Simulation summary

Q: What does DFT (PBEsol) give for the (10-10) facet of InTeS2 (space group R-3m, No. 166) (4.4 Å film) (remark: doubtful)?
A: The DOS within ~0.2 eV of EF is 0.411 states/eV per atom.

Q: What does r2SCANh give for BaSrHf2O6 (space group Pm, No. 6)?
A: The computed band gap is 4.71 eV.

Q: What does DD-r2SCANH give for a neutral Se vacancy (site 7 of 7) in Pb7Bi4Se13 (space group P-1) (48-atom cell)?
A: The computed maximum bandgap in the neighbourhood of the Fermi energy is 0.617 eV and the computed energy gap between occupied and unoccupied states is 0.617 eV.
When undoped Pb7Bi4Se13 (monoclinic, C2/m) is measured, the band gap is 0.29 eV.

Q: What does DFT (PBEsol) give for Hf substituting for Y in YCoSi (space group P4/nmm) (1 in 8)?
A: The DOS within ~0.4 eV of EF is 0.854 states/eV per atom.

Q: What does MACE-MPA-0 (machine-learned potential) give for Ba2Ag6In (space group P-3m1, No. 164)?
A: The elastic constant C44 is 20.36 GPa, the Hill-averaged Poisson ratio is 0.349, the longitudinal wave speed cL in a polycrystal is 2.707 km/s, the polycrystalline shear wave velocity is 1.303 km/s and the θD from the mean sound velocity is 147.3 K.

Q: What does r2SCAN+D3(BJ) give for the point defect Te_S (next to 1 Ca and 3 Mo) in CaMo6S8 (space group R-3, No. 148) (1 in 16)?
A: The energy of substitution is 1.88 eV.

Q: What does DFT-LDA give for Cs2LiIrBr6 (space group P-3m1, No. 164)?
A: The elastic constant C33 is 35.35 GPa, the elastic constant C44 is 4.38 GPa and the Hill-averaged Poisson ratio is 0.307.

Q: What does HSE06 hybrid DFT give for the (0 0 1) facet of Au5Zn2Al2 (space group C2/m, No. 12) (20.7 Å film) (remark: doubtful: it includes the strain energy of another functional's geometry)?
A: The γ_surf is 0.71 J/m2.

Q: What does N12 give for the point defect v_As^× (site 1 of 2) in Ga2PAs (space group Pmc21, No. 26) (32-atom cell) (remark: doubtful)?
A: The total magnetization of the cell is 0.151 μB and the largest on-site spin moment is 0.018 μB.

Q: What does r2SCAN meta-GGA give for Ta2Nb2Pt5 (space group Immm, No. 71)?
A: The mean interatomic distance between niobium and its 12 nearest neighbouring atoms is 2.867 Å.

Task: estimate the optPBE-vdW result for the (1 1 0) facet of Fr2NaFeCl6 (space group Fm-3m, No. 225) (11.0 Å film).
Answer: ionization potential (IP) 6.12 eV

Q: What does TASK give for Sb3AsSe8 (space group Cm)?
A: The computed band gap is 1.13 eV.

Task: estimate the HSE06 hybrid DFT result for the (010) surface of Hg2Zn3S2Te3 (space group Imm2) (6.4 Å film).
Answer: CBM depth below vacuum 3.93 eV

Q: What does LAK give for the point defect Bi_Ge (6-fold site) in Sn2Ge3STe4 (space group Cm, No. 8) (1 in 9) (remark: doubtful: it includes the strain energy of another functional's geometry)?
A: The energy of substitution is 0.42 eV.

Q: What does r2SCAN meta-GGA give for the point defect v_N^× (site 1 of 5) in Hf6Zr2C3N5 (space group Cm, No. 8) (48-atom cell, from the pure elements)?
A: The E_f is 3.60 eV.

Task: estimate the HSE06 hybrid DFT result for Nb substituting for Pt (site 3 of 3) in Pt3Al (space group P4/mbm) (1 in 24).
Answer: energy of substitution -1.04 eV

Q: What does MACE-MPA-0 (machine-learned potential) give for Ti2RuNi2Al5 (space group P4/mmm, No. 123)?
A: The elastic constant C44 is 109.2 GPa, the Hill-averaged Poisson ratio is 0.267, the longitudinal wave speed cL in a polycrystal is 6.927 km/s, the polycrystalline shear wave velocity is 3.903 km/s and the θD from the mean sound velocity is 534.9 K.

Q: What does HSE06 hybrid DFT give for the point defect Ag_Ru (site 5 of 5) in Ru5Co (space group P-3m1, No. 164) (10% Ag)?
A: The DOS within ~0.4 eV of EF is 0.580 states/eV per atom and the largest on-site spin moment is 2.232 μB.

Q: What does r2SCAN meta-GGA give for the point defect H_O (next to 1 Cu) in distrontium cuprate (space group Immm, No. 71) (1 in 15)?
A: The energy of substitution is 3.65 eV.

Task: estimate the r2SCAN meta-GGA result for Ca2O2Cl3 (space group C2/m, No. 12).
Answer: lattice parameter along the a axis 12.40 Å, unit cell dimension b 4.038 Å, c lattice constant 6.180 Å, D_calc 2.372 g/cm3, mean nearest-neighbor separation 2.239 Å and β (conventional cell) 98.70 deg

Q: What does PET-OMat-S (machine-learned potential) give for Zr2Co3Si4 (space group Cmce, No. 64)?
A: The V/N is 13.5 Å³ per atom.

Q: What does HSE06 hybrid DFT give for the (1 1 0) facet of Rb4Hg2O (space group C2/m, No. 12) (4.1 Å film)?
A: The computed band gap is 0.00 eV.

Q: What does PBEsol+U give for the (1 0 0) facet of MgZn2S3 (space group Cmc21, No. 36) (5.8 Å film) (remark: doubtful: it includes the strain energy of another functional's geometry)?
A: The γ_surf is 0.50 J/m2.

Q: What does r2SCAN+rVV10 give for the point defect Va_V^× in CaCo3V4O12 (space group Im-3, No. 204) (40-atom cell)?
A: The DOS within ~0.4 eV of EF is 0.248 states/eV per atom, the degree of spin polarisation around EF is 64.22 %, the total magnetization of the cell is 20.99 μB and the largest on-site spin moment is 2.492 μB.